| crystal | system | method | remark | result |
|---|---|---|---|---|
| Si(111) covered by 1 ML F (one per top Si atom) | etch step (*Si)3Si• + CF4(g) → (*Si)3SiF + CF3(g) (the dangling bond taking F from CF4), surface unit cell of 1.15 nm² | r2SCAN+rVV10 | - | zero-point correction to the activation barrier (from the adsorbed state) -0.07 eV; zero-point correction to the transition-state energy (relative to the separated reactants) -0.05 eV; zero-point correction to the adsorption energy before reaction 0.01 eV; zero-point correction to the reaction energy (from the separated reactants to the separated products) -0.05 eV |
| interstitial hydrogen near the interface between Si<sub>3</sub>N<sub>4</sub> and Si(001) | 7.2 Å into the Si from interface 1, bonded to 2 Si at charge +1, bonded to 1 Si at charge -1, Fermi level at the VBM of Si, against H2 molecules | HSE | one site in one model; not checked against measurements | formation energy (charge +1) 0.77 eV; formation energy (charge 0) 1.71 eV; formation energy (charge -1) 2.38 eV |
| aqueous cleavage of the Si-O bond of Si(OSi(OH)3)2F-OSi(OH)3 (a cluster model of SiO2) by water | model with 3 extra explicit waters, reacting associatively in pure water | ωB97M-V/SMD//B3LYP-D4 | this method missed its lab check | electronic energy of the reactant complex relative to the separated reactants -66.0 kJ/mol; electronic energy of the first transition state relative to the separated reactants (Si-O forms) -15.0 kJ/mol; electronic energy of the first intermediate relative to the separated reactants (adduct) -19.6 kJ/mol; electronic energy of the second transition state relative to the separated reactants (H transfer) -4.9 kJ/mol; electronic energy of the second intermediate relative to the separated reactants (adduct) -14.7 kJ/mol; electronic energy of the third transition state relative to the separated reactants (H transfer) -6.6 kJ/mol |
| hydroxylated β-Ga<sub>2</sub>O<sub>3</sub>(010) with a terminal-OH coverage of 5.8 per nm² and a bridging-OH coverage of 5.8 per nm² | reaction O-H* + TiCl4 → O-TiCl3* + HCl (first ligand exchange), surface cell area 1.37 nm² | ωB97M-V//r2SCAN+rVV10 | not checked against measurements; other bonds change too | reaction energy (from the separated reactants to the separated products) -1.08 eV; reaction energy (from the separated reactants to the adsorbed products, before desorption) -1.51 eV; desorption energy of the gaseous product 0.42 eV |